First-principles data

compound  symmetry  system  theory  N-O bond distance at the defect site [Å]
bixbyite In₂O₃  Ia3̄  Ti–N defect pair (Ti(In)–N(O)), C1 geometry, q = +2  PBEsol at r2SCAN's lattice  1.484
anatase TiO2  I41/amd  Mg on Ti's site next to N on O's site, charge 0, C1 symmetry  RPBE at r2SCAN's lattice  1.380